Simulation summary

Compound, Space group, Case, Theory, Result
Ta2Te3, C2/m, -, MS0, density of states within about 0.2 eV of the Fermi level 0.407 states/eV per atom
SrLaCd2Si2, Pmma, -, SevenNet-l3i5 (machine-learned potential), bulk modulus 45 GPa
Pb2Sn2HgS5, Cm, +1% biaxial strain in the (001) plane, r2SCAN, "hole mass (harmonic mean over directions) 0.352 m_e; energy relative to the unstrained cell 0.808 meV/atom; mean in-plane stress, positive in tension 0.542 GPa"
Na2Sc2SbCl5, I4/mmm, at 1 GPa, HSE06+D3(BJ), calculated smallest direct gap 0.440 eV